DFT-PBEsol gives the band of the O-H stretch of weakly hydrogen-bonded OH bonded to Si (the lower in wavenumber of 2 such; 3 modes per cell) at the reacting site before the step O-H* + Si(nPr)(OMe)3 → O-Si(nPr)(OMe)2* + MeOH on α-cristobalite SiO2(101) surface with 4.9 single silanol groups per nm² (1.6 nm² cell) (remark: such values missed their lab check in r2SCAN+rVV10) an ω_harm (intensity-weighted mean) of 3491 cm-1.
rev-vdW-DF2 predicts that HCO* dissociating to CO* + H* on Al/Cu-terminated η2-CuAl(001) (b < c < a) has a C-H separation at the saddle point for the dissociating bond of 1.70 Å, an imaginary frequency of the transition state (magnitude, rigid slab) of 291 cm-1, a net QTAIM charge on the adsorbate in the transition state of -0.95 e and an E_ZPE(TS) − E_ZPE(IS) of -0.16 eV.
DFT-HSE06 gives platinum in an interstitial position in WO3 (No. 14) (remark: a lower state may be missing; a charge may not be stable; the carriers may be the host's own; this method missed its lab check on levels) a zero-phonon line energy E_ZPL for capture of an electron by the defect with charge +5 of 2.71 eV, a structural relaxation energy after a defect of charge +5 captures an electron of 0.98 eV, an avg. phonon energy (e⁻ capture at q = +5) of 47 meV, a classical barrier height E_b for radiationless electron capture at defect charge +5 of 0.77 eV, a peak photon energy emitted if electron capture by the +5 charge state is radiative of 1.73 eV and a luminescence band width at 300 K for capture of an electron by the defect with charge +5 of 0.59 eV.
r²SCAN+rVV10 on rev-vdW-DF2 geometries predicts that an ordered monolayer of the amine C4H11N (R-NH2 → RNH2*, R = butyl) on bare (110)-oriented niobium surface (remark: this kind of calculation missed its lab check) has a surface coverage that minimizes the energy per molecule (out of 3.72, 4.34 and 5.21) of 3.72 molecules/nm².